Task: estimate the r²SCAN result for tetragonal BaTiN2 in I-42d (under 10 GPa) (remark: without LO-TO splitting).
Answer: highest zone-center phonon 900 cm⁻¹

Q: What does vdW-DF3-opt1 give for hexagonal MnAl5 in P-62m (+1.5% (0001) biaxial strain, out-of-plane dimension fixed) (remark: without LO-TO splitting)?
A: The highest zone-center phonon is 401 cm⁻¹.

Task: estimate the PBEsol result for tetragonal SnGe3Te8 in P-4 (remark: without LO-TO splitting).
Answer: highest zone-center phonon 241 cm⁻¹

Q: What does GFN1-xTB (tight binding) give for tetragonal PbGe7 in I-42m (remark: without LO-TO splitting)?
A: The highest zone-center phonon is 218 cm⁻¹.

Task: estimate the r²SCAN result for K3HCl2 in P-3m1 (-1.5% uniaxial strain along [11-20]) (remark: without LO-TO splitting).
Answer: highest zone-center phonon 637 cm⁻¹

Q: What does PBEsol give for tetragonal Hf2TiSiO8 in I-4m2 (remark: without LO-TO splitting)?
A: The highest zone-center phonon is 953 cm⁻¹.

Q: What does PBEsol give for monoclinic RbAuSeO2 in C2/c (remark: without LO-TO splitting)?
A: The highest zone-center phonon is 638 cm⁻¹.

Task: estimate the HSE06 result for tetragonal BaMgInSn2 in I-4m2 (remark: without LO-TO splitting).
Answer: highest zone-center phonon 200 cm⁻¹

Task: estimate the PBEsol result for tetragonal CeCoGe3 in I4mm (under uniaxial strain of +1% in the [100] direction, other dimensions fixed) (remark: without LO-TO splitting).
Answer: highest zone-center phonon 312 cm⁻¹

Task: estimate the SG4 result for BaNiZn in P-6m2 (remark: without LO-TO splitting).
Answer: highest zone-center phonon 188 cm⁻¹

Q: What does PBEsol give for rhombohedral In2Al3As3P2 in R3m (+1% (0001) biaxial strain, out-of-plane dimension fixed) (remark: without LO-TO splitting)?
A: The highest zone-center phonon is 433 cm⁻¹.

Q: What does PET-OMat-S (machine-learned potential) give for tetragonal SrCa3S4 in P4/mmm (under uniaxial strain of +1.5% in the [110] direction, other dimensions fixed) (remark: without LO-TO splitting)?
A: The highest zone-center phonon is 280 cm⁻¹.